Calculated properties

## RuTeSe in Pmn21
r2SCAN results
mass density: 8.20 g/cm^3
energy above the convex hull of competing phases: 26 meV atom⁻¹
atomization energy per atom: 4.13 eV/atom

## LuO₂H₂Cl in No. 11
r²SCAN+D4 results
mass density: 5.97 g/cm^3
energy above the convex hull of competing phases: -40 meV atom⁻¹

## U₂CsSe₆ in No. 71
r2SCAN results
mass density: 6.68 g/cm^3
energy above the convex hull of competing phases: -11 meV atom⁻¹
atomization energy per atom: 4.38 eV/atom
DOS(E_F): 0.13 per eV per atom

## MgMn2Ni6 in Fmmm
r²SCAN+rVV10 results
mass density: 7.65 g/cm^3
energy above the convex hull of competing phases: 135 meV atom⁻¹
atomization energy per atom: 4.31 eV/atom
DOS(E_F): 0.66 per eV per atom